Relaxed structures from a DFT study of CH3CCHC(CH3)O adsorbed on Al/Cu-terminated θ-CuAl2(101)

They can include metastable forms and reference structures, such as a clean host or a free molecule. Learned potentials proposed many of the starting structures, and made any amorphous part.

A slab (Al48C5Cu24H7O), relaxed in rev-vdW-DF2 with the first 30 atoms held:
85
Lattice="12.0884 0 0 -3.0221 11.6434 0 0 0 22.5" pbc="T T F"
Al 3.979 2.763 6
Al 10.023 2.763 6
Al 0.957 6.644 6
Al 7.001 6.644 6
Al -2.065 10.525 6
Al 3.979 10.525 6
Cu 0 1.254 6.348
Cu 6.044 1.254 6.348
Cu 3.022 5.135 6.348
Cu 9.066 5.135 6.348
Cu 0 9.016 6.348
Cu 6.044 9.016 6.348
Al 0.957 3.626 6.696
Al 7.001 3.626 6.696
Al 3.979 7.507 6.696
Al 10.023 7.507 6.696
Al 0.957 11.388 6.696
Al 7.001 11.388 6.696
Al 2.065 1.235 7.896
Al 8.11 1.235 7.896
Al -0.957 5.116 7.896
Al 5.088 5.116 7.896
Al 2.065 8.997 7.896
Al 8.11 8.997 7.896
Cu 3.022 3.607 8.244
Cu 9.066 3.607 8.244
Cu 0 7.488 8.244
Cu 6.044 7.488 8.244
Cu 3.022 11.369 8.244
Cu 9.066 11.369 8.244
Al 5.062 2.067 8.58
Al 11.091 2.078 8.596
Al 2.068 5.97 8.619
Al 8.083 5.965 8.58
Al -0.981 9.844 8.586
Al 5.075 9.842 8.589
Al 0.953 3.556 9.75
Al 7 3.592 9.723
Al 10.022 7.455 9.726
Al 7.015 11.321 9.742
Al 4.017 7.463 9.78
Al 0.971 11.32 9.76
Cu 2.983 2.029 10.137
Cu -0.02 5.914 10.13
Cu 3.013 9.785 10.139
Cu 9.047 9.8 10.141
Cu 9.037 2.072 10.195
Cu 6.047 5.943 10.166
Al 3.911 4.41 10.439
Al 7.04 0.443 10.506
Al 0.946 0.485 10.506
Al 0.985 8.25 10.497
Al 9.931 4.439 10.583
Al 7.014 8.214 10.563
Al 5.021 1.898 11.589
Al 11.087 2.005 11.64
Al -0.983 9.752 11.64
Al 2.011 5.909 11.72
Al 5.037 9.732 11.677
Cu 5.904 4.177 11.876
Al 8.032 5.928 11.866
Cu 3.018 0.41 12.033
Cu 9.087 0.399 11.991
Cu 0.015 4.319 12.021
Cu 3.041 8.186 12.049
Cu 9.118 8.223 12.033
Al 1.643 2.507 12.338
Al 7.713 2.579 12.33
Al -1.254 6.517 12.275
Al 1.683 10.291 12.35
Al 7.705 10.272 12.342
Al 4.77 6.467 12.379
C 5.77 5.209 13.597
O 8.142 3.327 13.914
C 7.178 5.545 13.994
C 8.158 4.586 14.309
H 3.952 4.303 14.419
H 7.359 6.507 14.498
C 4.981 4.551 14.725
H 10.267 4.553 14.703
H 5.462 3.614 15.059
C 9.34 4.942 15.155
H 9.423 6.025 15.312
H 4.919 5.215 15.608
H 9.227 4.452 16.137

A slab (Al48C5Cu24H7O), relaxed in rev-vdW-DF2 with the first 30 atoms held:
85
Lattice="12.0884 0 0 -3.0221 11.6434 0 0 0 22.5" pbc="T T F"
Al 3.979 2.763 6
Al 10.023 2.763 6
Al 0.957 6.644 6
Al 7.001 6.644 6
Al -2.065 10.525 6
Al 3.979 10.525 6
Cu 0 1.254 6.348
Cu 6.044 1.254 6.348
Cu 3.022 5.135 6.348
Cu 9.066 5.135 6.348
Cu 0 9.016 6.348
Cu 6.044 9.016 6.348
Al 0.957 3.626 6.696
Al 7.001 3.626 6.696
Al 3.979 7.507 6.696
Al 10.023 7.507 6.696
Al 0.957 11.388 6.696
Al 7.001 11.388 6.696
Al 2.065 1.235 7.896
Al 8.11 1.235 7.896
Al -0.957 5.116 7.896
Al 5.088 5.116 7.896
Al 2.065 8.997 7.896
Al 8.11 8.997 7.896
Cu 3.022 3.607 8.244
Cu 9.066 3.607 8.244
Cu 0 7.488 8.244
Cu 6.044 7.488 8.244
Cu 3.022 11.369 8.244
Cu 9.066 11.369 8.244
Al 5.061 2.083 8.575
Al 11.083 2.081 8.571
Al 2.049 5.963 8.601
Al 8.077 5.965 8.587
Al -0.991 9.827 8.596
Al 5.079 9.843 8.588
Al 0.978 3.513 9.677
Al 0.968 11.325 9.736
Al 6.967 11.402 9.704
Al 6.993 3.592 9.778
Al 4.019 7.443 9.769
Al 9.974 7.461 9.762
Cu 2.986 1.999 10.127
Cu -0.068 5.868 10.12
Cu 3.032 9.818 10.14
Cu 9.034 2.161 10.209
Cu 6.067 5.926 10.209
Cu 9.037 9.803 10.153
Al 1.036 8.311 10.41
Al 0.977 0.474 10.472
Al 6.986 0.54 10.467
Al 3.933 4.335 10.485
Al 7.031 8.27 10.47
Al 10.006 4.464 10.776
Al 11.113 1.968 11.591
Al 2.004 5.937 11.608
Al 5.114 9.814 11.595
Al 4.947 1.901 11.674
Al -0.977 9.771 11.676
Cu 0.219 4.188 11.911
Cu 3.035 0.347 12.029
Cu 9.011 0.496 12.023
Cu 5.857 4.186 12.049
Cu 3.098 8.232 12.027
Al -0.715 7.048 12.137
Cu 9.005 8.421 12.155
O 9.239 5.283 12.336
Al 7.49 5.952 12.277
Al 1.804 10.383 12.346
Al 7.868 10.667 12.25
Al 1.713 2.378 12.399
Al 7.546 2.466 12.399
Al 4.557 6.303 12.363
C 10.093 5.991 13.34
C 7.942 7.266 13.684
C 9.288 7.095 13.948
H -0.893 4.213 13.967
H 6.258 8.6 14.059
C 10.559 5.007 14.397
C 7.085 8.106 14.592
H 9.789 7.618 14.779
H 9.695 4.527 14.892
H 7.663 8.877 15.13
H -0.931 5.529 15.16
H 6.618 7.446 15.344

A slab (Al48C5Cu24H7O), relaxed in rev-vdW-DF2 with the first 30 atoms held:
85
Lattice="12.0884 0 0 -3.0221 11.6434 0 0 0 22.5" pbc="T T F"
Al 3.979 2.763 6
Al 10.023 2.763 6
Al 0.957 6.644 6
Al 7.001 6.644 6
Al -2.065 10.525 6
Al 3.979 10.525 6
Cu 0 1.254 6.348
Cu 6.044 1.254 6.348
Cu 3.022 5.135 6.348
Cu 9.066 5.135 6.348
Cu 0 9.016 6.348
Cu 6.044 9.016 6.348
Al 0.957 3.626 6.696
Al 7.001 3.626 6.696
Al 3.979 7.507 6.696
Al 10.023 7.507 6.696
Al 0.957 11.388 6.696
Al 7.001 11.388 6.696
Al 2.065 1.235 7.896
Al 8.11 1.235 7.896
Al -0.957 5.116 7.896
Al 5.088 5.116 7.896
Al 2.065 8.997 7.896
Al 8.11 8.997 7.896
Cu 3.022 3.607 8.244
Cu 9.066 3.607 8.244
Cu 0 7.488 8.244
Cu 6.044 7.488 8.244
Cu 3.022 11.369 8.244
Cu 9.066 11.369 8.244
Al 5.08 2.093 8.588
Al 11.109 2.081 8.586
Al 8.1 5.943 8.602
Al 2.06 5.972 8.583
Al 5.033 9.829 8.603
Al -0.959 9.859 8.611
Al 0.962 3.574 9.729
Al 7.002 11.323 9.738
Al 7.027 3.559 9.758
Al 3.982 7.444 9.808
Al 10.021 7.45 9.752
Al 0.984 11.374 9.757
Cu 3.003 2.05 10.131
Cu 9.056 2.038 10.139
Cu 6.054 5.909 10.129
Cu 9.025 9.804 10.124
Cu -0.013 5.961 10.185
Cu 2.97 9.791 10.225
Al 0.921 0.534 10.481
Al 7.005 0.472 10.531
Al 4.082 4.319 10.478
Al 10.021 4.42 10.539
Al 7.039 8.216 10.507
Al 0.962 8.281 10.452
Al 2.132 5.832 11.487
Al 5.088 9.733 11.584
Al -1.104 9.792 11.649
Al 5.038 1.963 11.674
Al 11.07 2.034 11.663
Al 8.124 5.885 11.707
Cu 9.113 0.407 12.022
Cu 2.966 0.469 12.003
Cu 0.026 4.343 11.991
Cu 6.123 4.274 12.039
Cu 9.095 8.167 12.027
Cu 3.114 8.141 12.214
Al 7.741 2.491 12.339
Al 1.644 2.551 12.328
Al 4.822 6.368 12.335
Al 1.443 10.26 12.326
Al 7.726 10.256 12.342
Al -0.985 6.815 12.44
O 0.09 7.529 13.727
C 2.465 9.454 13.807
H 3.841 11.167 13.875
C 1.217 7.262 14.337
H 1.014 5.137 14.444
C 2.304 8.168 14.385
C 3.445 10.364 14.518
H 4.304 9.809 14.937
C 1.273 5.984 15.109
H 3.087 7.856 15.091
H 2.93 10.86 15.361
H 2.258 5.802 15.555
H 0.506 5.999 15.902

A slab (Al48C5Cu24H7O), relaxed in rev-vdW-DF2 with the first 30 atoms held:
85
Lattice="12.0884 0 0 -3.0221 11.6434 0 0 0 22.5" pbc="T T F"
Al 3.979 2.763 6
Al 10.023 2.763 6
Al 0.957 6.644 6
Al 7.001 6.644 6
Al -2.065 10.525 6
Al 3.979 10.525 6
Cu 0 1.254 6.348
Cu 6.044 1.254 6.348
Cu 3.022 5.135 6.348
Cu 9.066 5.135 6.348
Cu 0 9.016 6.348
Cu 6.044 9.016 6.348
Al 0.957 3.626 6.696
Al 7.001 3.626 6.696
Al 3.979 7.507 6.696
Al 10.023 7.507 6.696
Al 0.957 11.388 6.696
Al 7.001 11.388 6.696
Al 2.065 1.235 7.896
Al 8.11 1.235 7.896
Al -0.957 5.116 7.896
Al 5.088 5.116 7.896
Al 2.065 8.997 7.896
Al 8.11 8.997 7.896
Cu 3.022 3.607 8.244
Cu 9.066 3.607 8.244
Cu 0 7.488 8.244
Cu 6.044 7.488 8.244
Cu 3.022 11.369 8.244
Cu 9.066 11.369 8.244
Al 5.054 2.082 8.585
Al 11.123 2.095 8.59
Al 2.051 5.965 8.593
Al 8.095 5.971 8.601
Al -1.009 9.828 8.606
Al 5.082 9.847 8.591
Al 0.972 3.565 9.747
Al 6.995 3.573 9.743
Al 0.949 11.328 9.719
Al 6.983 11.349 9.711
Al 3.984 7.447 9.763
Al 10.004 7.481 9.756
Cu 9.048 2.065 10.127
Cu 0.003 5.943 10.134
Cu 5.992 5.912 10.141
Cu 3.034 9.819 10.125
Cu 3 2.019 10.156
Cu 9.088 9.805 10.297
Al 0.999 8.306 10.449
Al 1.007 0.463 10.49
Al 7.015 0.531 10.49
Al 3.96 4.357 10.516
Al 10.068 4.397 10.488
Al 6.901 8.31 10.496
Al 11.07 2.072 11.649
Al 8.022 5.723 11.624
Al 5.032 1.963 11.676
Al 2.024 5.887 11.67
Al 5.084 9.861 11.713
Cu 3.049 0.398 12.047
Cu 9.053 0.504 12.03
Cu 0.045 4.322 12.021
Cu 5.995 4.282 12.042
Cu 8.777 8.007 12.014
Cu 3.032 8.239 12.035
Al -1.138 6.581 12.213
Al 1.683 2.516 12.346
Al 4.669 6.416 12.339
Al 1.855 10.489 12.292
Al 8.142 11.058 12.256
Al 7.705 2.57 12.352
Al -1.253 9.96 12.447
C -1.175 8.193 13.497
O 9.257 10.484 13.645
H 0.947 7.985 14.056
C 9.573 8.199 14.169
C 8.809 9.328 14.278
C -0.043 8.037 14.538
H 6.724 9.852 14.507
H 9.255 7.337 14.772
H -0.165 7.119 15.142
C 7.573 9.472 15.1
H -0.03 8.893 15.238
H 7.29 8.508 15.543
H 7.752 10.203 15.906

A slab (Al48C5Cu24H7O), relaxed in rev-vdW-DF2 with the first 30 atoms held:
85
Lattice="12.0884 0 0 -3.0221 11.6434 0 0 0 22.5" pbc="T T F"
Al 3.979 2.763 6
Al 10.023 2.763 6
Al 0.957 6.644 6
Al 7.001 6.644 6
Al -2.065 10.525 6
Al 3.979 10.525 6
Cu 0 1.254 6.348
Cu 6.044 1.254 6.348
Cu 3.022 5.135 6.348
Cu 9.066 5.135 6.348
Cu 0 9.016 6.348
Cu 6.044 9.016 6.348
Al 0.957 3.626 6.696
Al 7.001 3.626 6.696
Al 3.979 7.507 6.696
Al 10.023 7.507 6.696
Al 0.957 11.388 6.696
Al 7.001 11.388 6.696
Al 2.065 1.235 7.896
Al 8.11 1.235 7.896
Al -0.957 5.116 7.896
Al 5.088 5.116 7.896
Al 2.065 8.997 7.896
Al 8.11 8.997 7.896
Cu 3.022 3.607 8.244
Cu 9.066 3.607 8.244
Cu 0 7.488 8.244
Cu 6.044 7.488 8.244
Cu 3.022 11.369 8.244
Cu 9.066 11.369 8.244
Al 5.086 2.085 8.605
Al 11.074 2.059 8.612
Al 2.028 5.959 8.581
Al 8.104 5.97 8.602
Al -0.963 9.849 8.588
Al 5.077 9.853 8.597
Al 0.948 3.572 9.712
Al 6.997 3.58 9.738
Al 3.964 7.455 9.731
Al 10.048 7.434 9.753
Al 0.956 11.334 9.755
Al 7.008 11.342 9.821
Cu 3.025 2.058 10.124
Cu -0.023 5.899 10.15
Cu 6.033 5.955 10.12
Cu 2.95 9.787 10.123
Cu 9.083 9.792 10.098
Cu 9.075 2.041 10.297
Al 6.919 0.53 10.491
Al 0.94 0.612 10.463
Al 10.062 4.338 10.522
Al 3.983 4.426 10.484
Al 0.913 8.242 10.52
Al 7.048 8.299 10.537
Al 4.969 9.586 11.577
Al 5.096 2.11 11.688
Al 2.004 5.853 11.681
Al 8.048 5.948 11.677
Al -0.986 9.798 11.686
Cu 8.816 0.207 11.996
Cu 3.06 0.484 12.026
Cu 0.024 4.29 12.046
Cu 6.024 4.399 12.013
Cu 2.95 8.164 12.036
Cu 9.137 8.216 12.028
Al 11.085 1.976 12.06
Al 1.872 2.746 12.273
Al 8.12 3.236 12.317
Al 4.699 6.487 12.333
Al 1.667 10.312 12.334
Al 8.335 10.668 12.259
Al -1.329 6.401 12.357
C 10.941 0.564 13.534
O 8.772 2.606 13.849
C 9.54 0.345 14.033
C 8.581 1.328 14.226
H 0.892 0.761 14.342
H 6.433 1.404 14.386
H 6.294 11.043 14.548
C -0.148 0.687 14.699
C 7.305 1.06 14.967
H 4.161 11.638 15.2
H -0.366 1.587 15.3
H 8.863 11.458 15.375
H 7.312 1.639 15.904
